θ-Al2O3 in C2/m, vacancy-assisted diffusion of substitutional gallium on aluminum sites, path: the lowest for long-range travel along one line, charge -3 by r2SCAN meta-GGA (remark: not checked against measurements) → activation barrier for hopping 2.54 eV
Ti5Si3 in P63/mcm, Zn migration by the vacancy mechanism, on Ti's site, paired with a vacancy of Ti by r2SCAN meta-GGA (remark: not checked against measurements; activation energies built on it missed their lab check) → migration energy along [001] 2.58 eV, upper bound on the 3D migration barrier 2.87 eV
TaC in Fm-3m, Ru migration by the vacancy mechanism, on C's site, paired with a vacancy of C by HSE06 on r2SCAN geometries (remark: not checked against measurements; a hybrid on so coarse a k-mesh is unreliable in a metal; activation energies built on it missed their lab check) → activation energy for migration in three dimensions 2.85 eV
NiSi in Pnma, Si vacancy by RPBE (remark: the same calculation in r2SCAN missed its lab check on diffusion in compounds) → Em (∥ a) 1.43 eV, Ea for diffusion ∥ a, including the formation energy, stoichiometric material at 300 °C 2.69 eV, migration barrier along b 0.89 eV, activation energy for diffusion along b (formation + migration), stoichiometric crystal at 300 °C 2.16 eV, migration energy Em (∥ c) 1.43 eV, Ea of diffusion along [001], formation energy included, stoichiometric material at 300 °C 2.69 eV
NZr in Fm-3m, vacancy-assisted copper migration, replacing zirconium, with a zirconium-site vacancy as its partner by optB86b-vdW on r2SCAN geometries (remark: not checked against measurements; activation energies built on it missed their lab check) → activation energy for migration in three dimensions 3.07 eV, highest saddle-point energy for solute jumps, relative to the most stable solute–vacancy pair 3.07 eV
diamond cubic Si, titanium diffusing interstitially, path: the lowest for long-range travel, charge +1 by HSE06 hybrid DFT → activation barrier for hopping 1.92 eV
the Ti adatom on Si/Ti-terminated FeB-type TiSi(001), ideal cut, lowest-energy termination by DFT (PBEsol) (remark: the same calculation in r2SCAN missed its lab check on pure metals' adatoms; its lowest form is Ti on Si's site plus Si adatom; uses lower magnetic states in which it wasn't relaxed; this ideal face wouldn't be stable in equilibrium) → migration barrier along [010] 0.48 eV, ΔEf + ΔEm for diffusive transport along [010], stoichiometric crystal at 300 °C 2.05 eV, ETS − E(lowest metastable state) on the migration path along [010] 0.30 eV
N2TaTi in I4_1/amd, ruthenium diffusing interstitially, chemically ordered alloy by HSE06 on r2SCAN geometries (remark: not checked against measurements; a hybrid on so coarse a k-mesh is unreliable in a metal) → migration energy along [010] 1.10 eV
HfO4Si in I4_1/amd, vacancy-assisted diffusion of substitutional chlorine on oxygen sites, path: the lowest for long-range travel, charge +3 by HSE06 hybrid DFT (remark: not checked against measurements) → activation barrier for hopping 3.32 eV
Si2Ta in P6_222, ruthenium diffusing interstitially by PBEsol on r2SCAN geometries (remark: not checked against measurements) → migration energy along [100] 2.00 eV, activation energy for migration in three dimensions 2.15 eV, solution energy at the highest saddle point, relative to bulk Ru 4.85 eV
NiAl in Pm-3m, Zn migration by the vacancy mechanism, on Ni's site, paired with a vacancy of Ni by RPBE on r2SCAN geometries (remark: not checked against measurements; an upper bound; activation energies built on it missed their lab check) → activation energy for migration in three dimensions 2.47 eV, highest saddle-point energy for solute jumps, relative to the most stable solute–vacancy pair 1.20 eV
diffusion of the Si self-interstitial along the coincidence interface of Si-terminated CoSi2(111) with Ti(0001), matched at 7:12 surface cells, rotated by 10.9°, Ti strained by -2.2% and -2.2% by DFT (PBEsol) (remark: the same calculation in r2SCAN missed its lab check; an idealized interface; may depend on the cell's width; metastable, as the host can rebuild around the defect; the defect probably lies lower away from the interface; not relaxed in its magnetic state; the interface was relaxed in a higher electronic state) → migration barrier along [-101] 1.25 eV, migration barrier along [1-21] 1.25 eV
Ir in Fm-3m, vacancy-assisted sodium migration, replacing iridium, with an iridium-site vacancy as its partner by RPBE on r2SCAN geometries (remark: not checked against measurements) → activation energy for migration in three dimensions 2.30 eV, highest saddle-point energy for solute jumps, relative to the most stable solute–vacancy pair 0.57 eV, vacancy–solute binding energy, positive for attraction 0.06 eV